wurtzite AlN doped with 16.7% La on the cation sites, with the dopants aligned in continuous columns along the c axis (Al40La8N48 cell at zero stress, most favorable ferroelectric switching path found without constraints in 48 formula units) was studied in DFT (LDA) (remark: not checked against measurements), where its switching barrier equals 86.2 meV per formula unit.
Within hybrid DFT (HSE06), the carbon-vacancy pair (C_O–V_O) in m-HfO2 (charge -1, spin 1/2, on the O site with 4 Hf at a mean 2.20 Å and the O site with 3 Hf at a mean 2.08 Å, about C1 symmetry, nucleus: Hf with 5 O at 2.09 to 2.20 Å and 1 C at 2.11 Å, 4.1 Å from the atom with the most spin) (remark: hardly checked against measurements for such a metal; the orbital term is left out, and may be large; the isotropic part lacks core polarization) is found to have a principal ¹⁷⁷Hf hyperfine value (smallest in size) of 12.6 MHz, a principal ¹⁷⁷Hf hyperfine value (middle in size) of 17.4 MHz and a principal ¹⁷⁷Hf hyperfine value (largest in size) of 27.9 MHz.
V_O with NH added, near the amorphous SiO2/amorphous InGaZnO4 interface (z = 1.3 Å into amorphous InGaZnO4, with z = 0 at interface 1) was studied in hybrid DFT (HSE06) (remark: one site in one model; the passivant doesn't stay bonded at the defect; this method missed its lab check), where its isotropic N-14 hyperfine coupling of the atom with the most spin (charge state +4) equals 26.6 MHz.
rutile TiO2 with 1 Ge for Ti in 8 formula units ((101) film clamped to the lattice of MoO2, space group P1, the ideal rutile cell's axes, single domain at 0 K and fixed strain) was studied in DFT (LDA) (remark: the same calculation in r2SCAN+rVV10 missed its lab check; the cell is polar, so this may be a frozen ferroelectric's response; undoped rutile TiO2 comes out much too soft), where its lowest principal static permittivity equals 60.3, its middle principal static permittivity equals 116 and its highest principal static permittivity equals 230.
Within DFT (r2SCAN), a Zn atom (bonded to 4 O; 2.71 Å from the defect) at interstitial H (charge +1; as a hydroxyl; nearest metals Zn at 2.5 Å, Zn at 2.6 Å, Zn at 2.6 Å, Zn at 2.7 Å and Zn at 2.7 Å) in amorphous indium zinc oxide with an atomic In:Zn ratio of 1:1 (remark: not checked against measurements; a learned potential made the glass; the structure isn't a minimum in HSE06; includes a lasting rearrangement of the glass; without the cell's charged background, about 0.2 eV higher per unit of positive charge; with the core hole its sign may differ) is found to have an initial-state Zn 1s binding-energy shift (relative to its element's mean in the defect-free film) of 0.18 eV and an initial-state Zn 1s binding-energy shift (relative to the same atom without the defect) of 0.13 eV.
the gas-phase ion-pair formation e⁻ + GeHMe2Cl → GeHMeCl⁺ + CH3⁻ + e⁻ was studied in r2SCAN-D4//ωB97X-D3(BJ) (remark: not checked against measurements), where its thermochemical threshold energy at 0 K equals 10.76 eV.
The reaction Ge-O + H2 → Ge-H + H-O of one molecule with one Ge-O bond in amorphous GeO2 (at one 1.75 Å bond picked as typical, with the attacked Ge bonded to 4 O, and the leaving O to 2 Ge at an angle of 132° to the bond) was studied in transition-state theory on r2SCAN+rVV10 (remark: not checked against measurements; a learned potential made the glass; reducing the cations instead may be far more favourable; no tunnelling or back reaction), where its log10 of the prefactor in s⁻¹ (including the zero-point term, 25 °C) equals 10.2, its log10 of the rate constant in s⁻¹ (once the molecule is beside the bond, 400 °C) equals -5.2, its log10 of the rate per bond in s⁻¹ (in equilibrium with the gas at 1 bar, 400 °C) equals -8.2, its log10 of the prefactor in s⁻¹ (including the zero-point term, 400 °C) equals 9.9, its log10 of the rate constant in s⁻¹ (once the molecule is beside the bond, 900 °C) equals 1.0 and its log10 of the rate per bond in s⁻¹ (in equilibrium with the gas at 1 bar, 900 °C) equals -1.8.
Substitutional Mo on the Ru site at the (111) intrinsic stacking fault in Ru (space group Fm-3m, No. 225) was studied in r2SCAN (VASP), where its relaxation volume (far from the fault) equals 2.2 Å³.